Computed values

We ran r2SCAN+rVV10 with HSE06 band edges on the GeS/PtSe$_2$ vdW heterojunction and found that its CBO (GeS − PtSe$_2$) is 0.904 eV.
When the ZrS$_2$/W$_{0.5}$Mo$_{0.5}$Se$_2$ vdW heterojunction is calculated with r2SCAN+rVV10 with HSE06 band edges, the CBO (ZrS2 − W0.5Mo0.5Se2) is -1.262 eV.
When the WS$_2$/SnSe$_2$ vdW heterojunction is calculated with r2SCAN+rVV10 with HSE06 band edges, the CBO (WS$_2$ − SnSe$_2$) is 1.232 eV.
When the PdS$_2$/MoSe$_2$ vdW heterojunction is calculated with r2SCAN+rVV10 with HSE06 band edges, the CBO (PdS$_2$ − MoSe$_2$) is -0.178 eV.
When the SnSe$_2$/GaTe vdW heterojunction is calculated with r2SCAN+rVV10 with HSE06 band edges, the CBO (SnSe$_2$ − GaTe) is -1.422 eV.
When the HfS$_2$/In2Se3-up vdW heterojunction is calculated with r2SCAN+rVV10 with HSE06 band edges, the CBO (HfS$_2$ − In$_2$Se$_3$-up) is 0.540 eV.
We ran r2SCAN+rVV10 with HSE06 band edges on PtTeSe on Sb2Te3 and found that its CBO (PtTeSe − Sb$_2$Te$_3$) is 0.095 eV.
When MoTeS on Mo0.75W0.25Te2 is calculated with r2SCAN+rVV10 with HSE06 band edges, the CBO (MoTeS − Mo$_{0.75}$W$_{0.25}$Te$_2$) is -0.921 eV.
When Sb2Te2Se on SiH is calculated with r2SCAN+rVV10 with HSE06 band edges, the CBO (Sb$_2$Te$_2$Se − SiH) is -1.780 eV.
When the WSi$_2$N$_4$/GeSe vdW heterojunction is calculated with r2SCAN+rVV10 with HSE06 band edges, the CBO (WSi$_2$N$_4$ − GeSe) is 0.156 eV.
When the GaTe/ZrSe$_3$ vdW heterojunction is calculated with r2SCAN+rVV10 with HSE06 band edges, the CBO (GaTe − ZrSe$_3$) is 0.975 eV.
When the WSSe/PtSe$_2$ vdW heterojunction is calculated with r2SCAN+rVV10 with HSE06 band edges, the CBO (WSSe − PtSe$_2$) is 0.725 eV.
We ran r2SCAN+rVV10 with HSE06 band edges on MoTeS on MoTe2 and found that its CBO (MoTeS − MoTe$_2$) is -0.885 eV.
When ZrS3 on Cu2WS4 is calculated with r2SCAN+rVV10 with HSE06 band edges, the CBO (ZrS$_3$ − Cu$_2$WS$_4$) is -0.743 eV.
We ran r2SCAN+rVV10 with HSE06 band edges on the phosphorene/In2Se3-tet vdW heterojunction and found that its CBO (phosphorene − In$_2$Se$_3$-tet) is 0.163 eV.
When the TiNBr/SnSe$_2$ vdW heterojunction is calculated with r2SCAN+rVV10 with HSE06 band edges, the CBO (TiNBr − SnSe$_2$) is -0.283 eV.